Computed values

Crystal & Space group & Method & Electron effective mass for density of states calculations [m0] & Effective conduction band density of states (300 K) [cm⁻³] & ΔE to next CB [eV] & m$_{h}$ [m0] & Hole density-of-states effective mass [m0] & N$_{V}$ (300 K) [cm⁻³] \\
\hline
rhombohedral KBrF$_{6}$ & R$\bar{3}$m, no. 166 & r²SCAN & 20 & 2.2e+21 & 0.00 & 3.6 & 5.6 & 3.3e+20 \\